Computed values

When the reaction Si-C + H2O → Si-OH + H-C of one molecule with one Si-C bond in hydrogenated amorphous silicon carbonitride (SiCN:H) with 39% H (modelled as Si36N22C28H54) (at one 1.89 Å bond picked as typical, with the attacked Si bonded to 3 N and 1 C, and the leaving C to 2 H and 2 Si at angles of 107°, 110° and 115° to the bond, at the transition state) is calculated with r2SCAN+rVV10 (remark: the glass is a bond-switching model), the net charge on the attacked Si by Bader partitioning is 2.99 e, the Bader charge of the leaving carbon is -1.22 e, the QTAIM charge of the molecule's O atom is -1.35 e and the Bader charge on the transferred H atom is 0.42 e. We ran r2SCAN+rVV10 on the reaction Si-CH3 + H2O → Si-OH + CH4 of one molecule with one Si-CH3 bond in porous organosilica glass (SiCOH) with Me/Si = 2/3 (simulation cell: Si27C18O45H54) (single typical site prior to adsorption: bond length 1.84 Å, Si to be attacked with 3 O and 1 C neighbors, departing C with 3 H and 1 Si neighbors at 111°, 111° and 111° to the bond) (remark: the glass is a bond-switching model) and found that its net charge on the attacked Si by Bader partitioning is 3.15 e and its Bader charge of the leaving carbon is -0.76 e. We ran r2SCAN+rVV10 on the reaction Si-C + NH3 → Si-NH2 + H-C of one molecule with one Si-C bond in hydrogenated amorphous SiC with 42 atomic percent hydrogen (simulated as Si40C44H60) (at one 1.9 Å bond picked as typical, with the attacked Si bonded to 4 C, and the leaving C to 2 H and 2 Si at angles of 106°, 108° and 109° to the bond, at the transition state) (remark: the glass is a bond-switching model) and found that its net charge on the attacked Si by Bader partitioning is 2.66 e, its Bader charge of the leaving carbon is -1.18 e, its QTAIM charge of the molecule's N atom is -1.46 e and its Bader charge on the transferred H atom is 0.48 e.